DFT results

Within r2SCAN+D3(BJ), a two-dimensional crystal of monoclinic Sb$_6$Se$_2$Te$_7$ in C2/m (layer count 2) is found to have a cleavage energy E$_{cl}$ of 0.32 J/m2.